First-principles data

DFT-HSE06 predicts that the Mg–B complex (Mg_Si–B_Si) in alpha-quartz SiO2 (space group P3221) (ground-state configuration in each charge state) (remark: not checked against measurements) has a change in formation energy at a hydrostatic volume change of -1.5% (charge -1, Fermi level at the valence band top) of 55 meV, a change in formation energy at a hydrostatic volume change of +1.5% (charge -1, Fermi level at the valence band top) of -54 meV, a change in formation energy at -2% biaxial strain in the (001) plane (charge -1, Fermi level at the valence band top) of 122 meV, a change in formation energy at +2% biaxial strain in the (001) plane (charge -1, Fermi level at the valence band top) of -143 meV, a change in formation energy at -1% strain under uniaxial stress along [100] in the most favourable orientation (charge -1, Fermi level at the valence band top) of -8 meV and a change in formation energy at +1% strain under uniaxial stress along [100] in the most favourable orientation (charge -1, Fermi level at the valence band top) of -100 meV.
DFT-r2SCAN predicts that Be migration by the vacancy mechanism in RuTi (space group Pm-3m) (on Ru's site, paired with a vacancy of Ru) (remark: a structure wasn't relaxed in its final electronic state) has a Bader charge of Be (at the transition state) of 1.40 e, a magnetic moment of Be (at the transition state) of 0.01 μB, a relaxation volume (at the transition state) of -2.7 Å³, a shortest Be-Ru distance (at the transition state) of 2.19 Å and a shortest Be-Ti distance (at the transition state) of 2.57 Å.
PBE0-D3(BJ)//ωB97X-D3(BJ) gives the vapor-phase oxidative addition (OA) step IrCl(CO)2 + CH4 → IrH(CH3)Cl(CO)2 (remark: the same calculation in ωB97M-V missed its lab check on transition metals' reaction enthalpies) a reaction enthalpy at 298 K of 0.7 kJ/mol.
HSE06 on r²SCAN geometries predicts that an In atom (bonded to 6 O at 2.10 to 2.29 Å) (the lower in coupling of 2 such) in amorphous In-Zn oxide (In:Zn = 5:1) (defect-free, quenched sample 6) (remark: such values missed their lab check, which had only other elements; a learned potential made the glass) has a quadrupole coupling C_Q of ¹¹⁵In of -151 MHz.
DFT-PBEsol predicts that the band of the antisymmetric Ga-N stretch of N bonded to three Ga and Hf (the 2nd highest in wavenumber of 3 such; 2 modes per cell) at the reacting site after the step Hf(NMe2)4 → Hf(NMe2)3* + NMe2* on bare GaN(10-10) (1.0 nm² cell) (remark: not checked against measurements; the product may have lower forms; rough, from few k-points) has an infrared intensity (per cell, summed over both in-plane directions) of 1800 km/mol.
ωB97M-V/SMD//B3LYP-D4 gives HF/H3O⁺-mediated aqueous Si-O bond scission in Si(OH)3-OSi(CH3)3, modelling a silylated oxide or a low-k film (reactants plus 3 explicit H2O, preformed etchant complex conc. 1 M, associative mechanism) (remark: this method missed its lab check) a Gibbs energy barrier at 25 °C (largest rise from the reactants or any minimum reached first) of 65.0 kJ/mol and a log10 of the Eyring rate per bond in s⁻¹ (25 °C, 1 mol/L of preassociated etchant) of 1.4.
DD-PBE0 on HSE06 geometries predicts that the vacancy–Si complex (Va_Al–Si_Al) in w-AlN (net charge 0, spin quantum number 1, approx. C1 local symmetry) has a net spin on all the Al atoms of 0.02 electrons, a net spin on all the N atoms of 1.99 electrons and a net spin on all the Si atoms of 0.00 electrons.
optB88-vdW//rev-vdW-DF2 predicts that Mo(CO)6 on Si-terminated tetragonal MoSi2(112) in the presence of preadsorbed iodine (4.8 × 10¹⁴ atoms/cm²) (A = 1.65 nm²) (remark: the same calculation in rev-vdW-DF2 missed its lab check on clean surfaces; an adsorbed state may be short-lived; it binds differently on the clean surface) has a change in adsorption energy from the clean surface (positive if weaker) of 0.13 eV.